DFT results

LAK on r2SCAN geometries run on a-InGaZnO4 model prepared by cooling at 270 K/ps, O atom (bonded to 1 In, 1 Ga and 1 Zn at 1.83 to 2.11 Å), quenched sample no. 1, free of defects (remark: such values missed their lab check; a learned potential made the glass) finished: ¹⁷O quadrupolar coupling constant C_Q = 4.77 MHz